Ti2VIr3 in P3m1, at 6 GPa; DFT-LDA; calculated energy band gap: 0.00 eV
hexagonal Li3P in P6_3/mmc, +3% biaxial strain in the (0001) plane; CHGNet 0.3.0 (machine-learned potential); lowest q = 0 optical phonon frequency ν_opt (minus sign if imaginary): 124.1 1/cm
Zr3Al3C5 in P6_3/mmc, -2.4% biaxial strain in the (11-20) plane; DFT (PBEsol); density of states within about 0.4 eV of the Fermi energy: 0.096 states/eV per atom; ΔE vs. the undeformed cell: 20.06 meV atom⁻¹; average in-plane normal stress (+ tensile, − compressive): -11.41 GPa
Bi3SbTe6, ultrathin sheet; DFT (PBEsol); ionization energy: 5.27 eV
WMoS2Se2 in Pm, -3% biaxial strain in the (001) plane; DFT-LDA (remark: doubtful); electron effective mass m*: 0.47 m0
GeSb2S4 in R3m, -0.5% uniaxial strain along [0001]; r2SCAN+rVV10; ΔE vs. the undeformed cell: 0.052 meV atom⁻¹; uniaxial normal stress (compression negative): -0.136 GPa
CoNiGeSi in Pmm2, -2% biaxial strain in the (100) plane; DFT (PBEsol) (remark: doubtful: the average over energy may be far from the value at the Fermi level itself, and can even change the other way); density of states within about 0.2 eV of the Fermi energy: 0.554 states/eV per atom
Y4P2S3 in P-6m2; DFT-LDA; ΔHf: -1.72 eV atom⁻¹
LiAgB2Si2 in P-3m1, on the lattice of LiCuB2Si2; LDA (VWN); density of states within about 0.2 eV of the Fermi energy: 0.139 states/eV per atom
Ga2O3 in R3m; SCAN; calculated energy band gap: 2.56 eV; vs observed: Ga2O3 (C2/m): band gap = 4.9 eV (direct)
MoZrC2 in P6_3mc, at 6 GPa; DFT (PBE); mean atomic volume: 13.7 Å3/atom
Ir4SiGe in P-6m2; DFT (PBEsol); mean atomic volume: 13.9 Å3/atom